Calculated properties

1. gas-phase dissociative electron attachment e⁻ + SnH(NMe2) → Sn(NMe2)⁻ + H: B2GP-PLYP-D3(BJ)//ωB97X-D3(BJ) (remark: not checked against measurements) 0 K thermochemical threshold energy 2.04 eV
2. amorphous SiO₂ with a surface OH concentration of 4.1 × 10¹⁴ cm⁻², etch step (*O)3SiF + HCl(g) + H2O(g) → (*O)2SiClF + *OH + H2O(g) (HCl breaking the Si-O back bond, with H2O as the proton's relay), Si site with initial bond lengths Si-F 1.58 Å and Si-O 1.60, 1.61, 1.63 Å, breaking the 1.63 Å bond, 1.45 nm² cell: HSE06-D3(BJ)//r2SCAN+rVV10 (remark: not checked against measurements; one patch of a glass that a learned potential made; one site of one small amorphous model; the reference surface relaxed to a lower form; the surface is metastable, as it has a lower form) co-adsorption energy of the two reactant molecules (negative if bound) -0.95 eV, relative energy of the separated products (separated reactants = 0) -0.73 eV, overall reaction energy at the best site identified (reactants and products both separated) -0.79 eV, E(adsorbed products) − E(separated reactants) -1.50 eV, E_des of the gaseous product 0.77 eV
3. surface reaction H₂O(ads) → OH(ads) + H(ads) on Al/Ni-terminated NiAl(110) initially covered with 10.7 O adatoms per nm², in-plane cell area 0.94 nm²: optB88-vdW//rev-vdW-DF2 (remark: not checked against measurements; the surface itself rearranges; an adsorbed state may be short-lived) surface reaction energy ΔE, each adsorbate in its own cell -0.40 eV
4. ZrO₂ (Pca2₁) doped with Ti at 3.12% of the cation sublattice, zero external stress, random alloy modelled by one Zr₃₁TiO₆₄ SQS: LDA (remark: not checked against measurements) average high-frequency dielectric constant ε_∞ 5.57
5. gaseous Mo(SiH3O)2Cl2: ωB97X-D3(BJ) electric dipole moment 1.97 D
6. reaction Ir(hfac)* → Ir(CF3C(O)CC(CF3)O)* + H* on Ir(211), hfac: hexafluoroacetylacetonate: rev-vdW-DF2 (remark: this method puts whole depositions too far uphill) surface reaction energy ΔE, each adsorbate in its own cell -0.21 eV
7. a free-standing (101) film of 4 cation layers cut from polar orthorhombic (Pca21) HfO2, polar axis c, bare: PBEsol on r2SCAN+rVV10 geometries (remark: not checked against measurements) bulk energy difference ΔE, parent phase minus monoclinic (P21/c) phase 60.0 meV per cation, vacuum level offset ΔE_vac (positive polar face minus negative polar face) -1.05 eV
8. Ca-doped BaTiO₃ perovskite (2 Ca replacing Ba per 8 f.u.), one stress-free SQS supercell, P4mm symmetry, a_pc ≤ b_pc ≤ c_pc: PBEsol on r2SCAN+rVV10 geometries (remark: this method missed its lab check) electronic dielectric constant along a 6.27, high-frequency dielectric constant along b 6.27, high-frequency relative permittivity parallel to the c axis 5.54
9. gas-phase dissociative ionization e⁻ + GaMe(NMe2)2 → Ga(NMe2)2⁺ + CH3 + 2 e⁻: ωB97M-V//ωB97X-D3(BJ) (remark: not checked against measurements) 0 K thermochemical threshold energy 9.51 eV
10. amorphous Si₃N₄ with 4.3×10¹⁴ cm⁻² NH₂ and 4.3×10¹⁴ cm⁻² NH, bis(2,4-dimethylpentadienyl)ruthenium adsorbed, 1.16 nm² periodic slab, gas held at 10 Pa: transition-state theory on rev-vdW-DF2//r2SCAN+rVV10 (remark: not checked against measurements; one patch of a glass that a learned potential made; the slab has a lower form) log10 of the equilibrium fractional coverage of the molecular (non-dissociated) precursor state at 250 °C, ignoring its reactions -7.6
11. the reaction MoCl4* + H* → MoCl3* + HCl* on Mo(110): RPBE//rev-vdW-DF2 (remark: this method puts whole depositions too far uphill) surface reaction energy ΔE, each adsorbate in its own cell 2.29 eV
12. monoclinic gallia, potassium in an interstitial position, optimal growth conditions for doping, K at -1.52 eV on a chemical-potential scale where the pure element is 0: r2SCAN with HSE06 band edges + a hydrogenic model with r2SCAN's band mass (remark: a lower state may be missing; not checked against measurements) formation energy E_f of the defect with charge 0 for a Fermi level at the top of the valence band 6.57 eV
13. monoclinic indium gallium zinc oxide (InGaZnO₄) [No. 10], lithium-on-zinc substitution paired with a fluorine-on-oxygen substitution, cation-ordered supercell, global-minimum configuration found per charge state: HSEsol (remark: one charge would lose its carrier to a band; not checked against measurements) (2+/+) CTL above the VBM -0.06 eV, pressure coefficient of ε(+2/+1) − E_V -27 meV/GPa, d[E_C − ε(+2/+1)]/dP 49 meV/GPa
14. N-decorated Σ5 (310)[001] symmetric tilt GB in face-centred cubic Rh, segregant areal density 1.09 nm^-2: GGA-PBEsol (remark: the same calculation in r2SCAN missed its lab check) segregation energy at the most stable site, relative to the most stable site in bulk Rh (negative = bound) -1.31 eV
15. gas-phase reaction BMe2(NHEt) → BMe2 + NHEt: a collision-limit estimate on PBE0-D3(BJ) (remark: not checked against measurements) log10(k∞,max/s⁻¹) at 200 °C -38.4, log10(k∞,max/s⁻¹) at 300 °C -28.2, log10(k∞,max/s⁻¹) at 400 °C -21.0
16. Ru(0001) with adsorbed HCHO: optB88-vdW//rev-vdW-DF2 (remark: the same calculation in rev-vdW-DF2 missed its lab check on binding energies) harmonic free energy of adsorption at 10 Pa and 200 °C -0.07 eV, harmonic free energy of adsorption at 10 Pa and 300 °C 0.19 eV, harmonic free energy of adsorption at 10 Pa and 400 °C 0.45 eV
17. TiCpCl3 adsorbed on Al-terminated γ-TiAl(110): rev-vdW-DF2 (remark: this method missed its lab check) energy of adsorption (negative = exothermic) -0.93 eV, formation energy referenced to solid Ti and gas-phase CH₄, HCl and H₂ 0.21 eV
18. substitutional N at the Ti site 5.1 Å below the Si/Ti-terminated Ti₅Si₃(0001) surface, structural relaxation displaces nitrogen from the site: BEEF-vdW on rescaled rev-vdW-DF2 geometries (remark: the same calculation in rev-vdW-DF2 missed its lab check on pure metals) reaction energy of N-for-Ti substitution by NH₃ gas, with 3/2 H₂(g) and solid Ti as by-products 1.10 eV
19. Si₃₂C₁₆O₄₈H₃₂ supercell representing OSG (SiCOH) with one CH₂ bridge per three oxygen bridges, reaction Si-C + H2 → Si-H + H-C of one molecule with one Si-C bond, one bond chosen for product stability, 1.87 Å long, coordination 2 O + 2 C at the attacked Si and 2 H + 2 Si at the leaving C, angles to the bond at that C 107°, 111°, 116°: r2SCAN+rVV10 (remark: the glass is a bond-switching model; other bonds change too) zero-point correction to E_TS, with the free gas and the empty glass as reference 0.12 eV
20. S_Ni substitutional defect at the coincidence-site interface of NiAl(110) and cubic (3C) SiC(111) with Si termination, one solute per 1.16 nm² of interface, lattice-matched at 10:14 surface cells with a 10.9° twist, mismatch strain of 1.4% and -0.6% taken up by SiC: GGA-PBEsol (remark: the same calculation in r2SCAN missed its lab check; an idealized interface, with no sites tried inside the SiC; includes a transfer of charge that parted faces wouldn't have) ΔW_sep per solute atom (Rice-Wang), solute on the SiC fracture surface, negative for embrittlement -1.94 eV
21. bixbyite In2O3 [Ia-3], Li on In's site, C2-symmetric In site, charge -2, no free-carrier scattering, 1e20 defects/cm³: HSE06 (partly with r2SCAN force constants) + T-matrix and Boltzmann transport (remark: the same calculation in r2SCAN missed its lab check on dopants that give free carriers; the defect's scattering is probably a little low; the change in the bonds probably reaches beyond the atoms calculated; rough, as an atom is too loosely held to be harmonic) LTC at room temperature with the defect modelled solely by changes in interatomic force constants 8.89 W/(m K)
22. Al(tBu)3 adsorbed on hydroxylated α-Al2O3(0001), with 15.3 bridging OH per nm², 0.73 intact molecules per nm²: rev-vdW-DF2//r2SCAN+rVV10 (remark: not checked against measurements; a bond of the surface opens) adsorption energy, defined as E(adsorbate/surface) − E(surface) − E(free adsorbate) -0.73 eV
23. amorphous In-Zn oxide (In:Zn = 1:3), O atom (bonded to 1 In and 3 Zn; 3.90 Å from the defect) at interstitial H (charge -1; as a hydroxyl; nearest metals In at 2.3 Å, Zn at 2.4 Å, Zn at 2.6 Å, In at 2.7 Å and Zn at 2.7 Å): LAK on r2SCAN geometries (remark: such values missed their lab check; a learned potential made the glass; it may ionize in a larger cell; metals trap two of the electrons, and in HSE06 such forms are almost never as stable as charge +1) ¹⁷O quadrupole coupling constant (C_Q) -1.00 MHz
24. an extra Be atom in amorphous InGaZnO4, Fermi level at mid-gap: r2SCAN+rVV10 on r2SCAN geometries (remark: not checked against measurements; a learned potential made the glass) preferred charge state 2 e
25. the gas-phase ligand exchange IrH(CO)4 + SiH2Cl2 → IrCl(CO)4 + SiH3Cl: ωB97M-V//ωB97X-D3(BJ) (remark: not checked against measurements; part of the path wasn't followed, so the barrier may be higher) activation enthalpy at 298 K relative to the separated reactants on the singlet surface 170.5 kJ mol⁻¹
26. the gas-phase dissociation MoCl5(NH2)⁻ → MoCl4(NH2)⁻ + Cl: ωB97M-V//ωB97X-D3(BJ) (remark: not checked against measurements; far from the other functionals) dissociation energy at 0 K 1.59 eV
27. intralayer Se interstitial in freestanding monolayer 2H-WSe₂ under 2% biaxial compressive strain: r2SCAN+rVV10 (remark: the same atoms are lower as another defect; such values missed their lab check) (2+/+) CTL above the VBM -0.27 eV, (2+/+) CTL below the CBM 2.04 eV, (+2/+1) transition level referenced to vacuum -5.53 eV, (+/0) CTL above the VBM 0.63 eV, (+/0) CTL below the CBM 1.14 eV, (+1/0) transition level referenced to vacuum -4.64 eV
28. rutile modification of TiO₂, (111)-oriented film, pseudomorphic on MoO₂, C2/c symmetry, axes of the ideal rutile cell with a ≤ b: LDA (remark: the same calculation in r2SCAN+rVV10 missed its lab check; r2SCAN+rVV10 missed a lab check of how strain shifts anatase's soft mode; undoped rutile TiO2 comes out much too soft) soft TO mode frequency for E ∥ a 128 cm⁻¹, soft phonon frequency for polarization along b 128 cm⁻¹, wavenumber of the soft transverse optical phonon polarised along c 86 cm⁻¹, fraction of the a-axis ionic permittivity due to the soft mode 0.18, soft-mode fraction of the ionic dielectric constant along b 0.18, relative contribution of the soft mode to the lattice dielectric constant along c 0.18
29. α-AlF3(01-12) at its fivefold site, reaction Al(N2H4)* + 3 F* → Al vacancy + AlF3(N2H4)(g) at a top Al atom (originally bonded to 5 F), 1.92 nm² cell: RPBE//r2SCAN+rVV10 (remark: not checked against measurements) energy cost of releasing the etch product from the surface into the gas phase 3.36 eV
30. P-doped Si₃Ge (P-4m2, 2.08% of Si sites substituted, 7.5×10²⁰ cm⁻³), ordered alloy, periodic array of neutral dopants, site beside 4 Si, at the undoped r2SCAN lattice, site symmetry -42m, no spin-orbit coupling: HSE06 on r2SCAN geometries (remark: this method missed its lab check; another form is close in energy, and other methods may prefer it; the sampled k-points may miss some valleys) m*_opt (undoped host + jellium, same electron concentration) 0.428 m_0, bare free-carrier plasmon energy of the impurity-free host with the same number of added electrons in jellium 1.56 eV
31. native oxide of molybdenum, modeled as amorphous MoO₃ with 4.1 OH per nm², H2 adsorbed, A = 1.46 nm² per cell: transition-state theory on optB88-vdW//r2SCAN+rVV10 (remark: not checked against measurements; one patch of a glass that a learned potential made) log10 of the molecular desorption rate constant in s⁻¹ at 150 °C 12.8, log10 of the molecular desorption rate constant in s⁻¹ at 250 °C 12.9, log10 of the molecular desorption rate constant in s⁻¹ at 350 °C 13.0, log10 of the molecular desorption rate constant in s⁻¹ at 450 °C 13.0
32. amorphous In-Ga-Zn oxide (In:Ga:Zn = 3:1:2), In atom (bonded to 6 O; to 5 O without the defect; 2.71 Å from the defect) at interstitial H (charge +1; as a hydroxyl; nearest metals In at 2.6 Å, In at 2.6 Å, In at 2.7 Å, In at 3.1 Å and In at 3.3 Å): r²SCAN (remark: not checked against measurements; a learned potential made the glass; without the cell's charged background, about 0.2 eV higher per unit of positive charge; with the core hole its sign may differ) initial-state contribution to the In 1s binding energy shift from the average over In atoms in the defect-free film 0.64 eV, initial-state In 1s core-level binding energy shift relative to the same atom in the defect-free structure 0.18 eV